First-principles data

At the MEAM (force field) level, CoFe2Ni (Imm2) shows a volume of 11 Å³/atom.
According to PET-MAD-S 1.6+D3(BJ) (machine-learned potential), HfZrBr4Cl4 (P2) has a bulk modulus of 12 GPa.
According to r2SCAN meta-GGA, a neutral Vac_N center (next to 1 In and 5 Sc) in InN4Sc3 (I4/mmm) (cell size N_atoms = 40) has a mean outward shift of the defect site's first shell of neighbours of 0.056 Å and a largest shift of a host atom of 0.317 Å.
At the DFT (PBEsol) level, a neutral Vac_Na center (site 2 of 3) in disodium selenite (P321) (supercell size: 36 atoms, reference: pure elements) shows a defect formation energy of 4.1 eV.